DFT results

CAM-B3LYP gives a neutral O vacancy (next to 1 V) in VNbW2O10 [P4mm] (28-atom cell) a calculated energy gap between occupied and unoccupied states of 3.744 eV, a total spin magnetic moment of the cell of 2 μB and a maximum local spin moment of 1.639 μB.
AM05+U predicts that NaBa2Ni3O6 [Fmmm] has a calculated energy gap between occupied and unoccupied states of 1.106 eV.
DFT (PBEsol) gives a Pb-on-Bi substitution in In4BiTe2 [I41/amd] (1 in 4) a calculated energy gap between occupied and unoccupied states of 0.000 eV.
DFT (PBEsol) predicts that a neutral O vacancy (3-fold site) in Na4AuCoO5 [Cmcm] (44-atom cell) has a calculated energy gap between occupied and unoccupied states of 0.000 eV.
DFT-LDA gives a Sb-on-Bi substitution (next to 6 Te) in sulphotsumoite (Bi3Te2S) (1 in 18) a calculated energy gap between occupied and unoccupied states of 0.000 eV.
WC predicts that a Cd-on-In substitution (site 2 of 2) in In3GaAs2Sb2 [Amm2] (1 in 12) has a calculated energy gap between occupied and unoccupied states of 0.000 eV.
DFT-LDA predicts that a Pb-on-In substitution (site 4 of 5) in In5AlAs3Sb3 [Pm] (1 in 10) has a calculated energy gap between occupied and unoccupied states of 0.000 eV.
HSE06 hybrid DFT gives a neutral Ga vacancy (next to 1 As, 1 P and 2 Sb) in Ga4PAsSb2 [Amm2] (32-atom cell) a calculated energy gap between occupied and unoccupied states of 0.000 eV.
optB88-vdW gives a S-on-P substitution (site 2 of 2) in ordered InP0.8Sb0.2 [I-4m2] (12.5% S) a calculated energy gap between occupied and unoccupied states of 0.000 eV.
r2SCAN meta-GGA gives an Ir-on-Ru substitution in FeSi-type ruthenium monosilicide [P213] (12.5% Ir) a calculated energy gap between occupied and unoccupied states of 0.000 eV.
r2SCAN meta-GGA gives neutral antisite In on the Ga sublattice (next to 2 As and 2 Sb) in In5Ga2AsSb6 [P1] (28-atom cell) a calculated energy gap between occupied and unoccupied states of 0.000 eV.
r2SCAN+D3(BJ) gives Cu substituting for Au in Hf3Au2Al [Fd-3m] (1 in 8) a calculated energy gap between occupied and unoccupied states of 0.000 eV.
GFN1-xTB (tight binding) gives a neutral Se-on-S antisite (site 3 of 6) in Pt2S3Se [P3m1] (36-atom cell) a calculated energy gap between occupied and unoccupied states of 0.103 eV.
DFT (PBEsol) predicts that YSc6GaN8 [Pmm2] has a calculated energy gap between occupied and unoccupied states of 0.088 eV.
rev-vdW-DF2 predicts that neutral antisite Ga on the In sublattice (site 2 of 3) in ordered In0.75Ga0.25As [P3m1] (32-atom cell) has a calculated energy gap between occupied and unoccupied states of 0.000 eV.
SCAN+rVV10 gives a neutral Au vacancy in CaAuAs [P63mc] (24-atom cell) (remark: doubtful) a calculated energy gap between occupied and unoccupied states of 0.000 eV.
HSE06 hybrid DFT gives a Bi-on-Te substitution in InSbTe2 [R-3m] (25% Bi) a calculated energy gap between occupied and unoccupied states of 0.000 eV.
HSE06 hybrid DFT predicts that a Sr-on-Ba substitution (8-fold site) in Ba2Zr2O5 [P4/mmm] (1 in 8) (remark: doubtful: the k-points may have missed a band edge, or a crossing of bands) has a calculated energy gap between occupied and unoccupied states of 0.147 eV.
r2SCAN meta-GGA gives LiHg23Se12Te12 [Cm] a calculated energy gap between occupied and unoccupied states of 0.000 eV.
GFN1-xTB (tight binding) predicts that a neutral Si vacancy (next to 2 Ge and 2 Si) in ordered Ge0.375Si0.625 [P-4m2] (32-atom cell) has a calculated energy gap between occupied and unoccupied states of 0.000 eV.
mBEEF predicts that chalcopyrite cadmium germanium arsenide has a calculated energy gap between occupied and unoccupied states of 0.064 eV.
HSE06 hybrid DFT predicts that an Ag-on-Ru substitution (site 1 of 3) in high-temperature Ru2Ge3 (6.25% Ag) has a calculated energy gap between occupied and unoccupied states of 0.000 eV.
PBE0 predicts that Ru substituting for S in GaS [R-3m] (1 in 14) has a calculated energy gap between occupied and unoccupied states of 1.899 eV, a total spin magnetic moment of the cell of 2 μB and a maximum local spin moment of 1.733 μB.
HSE06 hybrid DFT predicts that a neutral Cu vacancy in PdCuGaO4 [Imma] (28-atom cell) has a calculated energy gap between occupied and unoccupied states of 0.358 eV, a total spin magnetic moment of the cell of 1 μB and a maximum local spin moment of 0.761 μB.
DD-r2SCANH predicts that an In-on-Sr substitution in Sr2AlNbO6 (strontium aluminum niobate) [Fm-3m] (1 in 8) has a calculated energy gap between occupied and unoccupied states of 2.062 eV, a total spin magnetic moment of the cell of 1 μB and a maximum local spin moment of 0.509 μB.
RS-DDH predicts that a Pt-on-Al substitution in chalcopyrite silver aluminum sulfide [I-42d] (1 in 10) has a calculated energy gap between occupied and unoccupied states of 1.386 eV, a total spin magnetic moment of the cell of 3 μB and a maximum local spin moment of 1.225 μB.
r2SCAN meta-GGA gives a Cl-on-Se substitution (next to 6 Sn) in SrSn2Se3 [P-3m1] (1 in 12) a calculated energy gap between occupied and unoccupied states of 0.000 eV.
TM gives Hf2Ti2S5Se3 [Pm] a calculated energy gap between occupied and unoccupied states of 0.042 eV.
SG4 predicts that Rb2CdGe [Cmcm] has a calculated energy gap between occupied and unoccupied states of 0.186 eV.
LDA+U predicts that a Sb-on-Mo substitution in β-molybdenum disilicide [P6222] (1 in 9) has a calculated energy gap between occupied and unoccupied states of 0.000 eV.
DFT (PBEsol) gives an As-on-S substitution in Cu2GeS2Te [Imm2] (1 in 10) a calculated energy gap between occupied and unoccupied states of 0.000 eV.
HSE06 hybrid DFT predicts that a W-on-Cd substitution in chalcopyrite cadmium silicon arsenide (1 in 8) has a calculated energy gap between occupied and unoccupied states of 0.850 eV.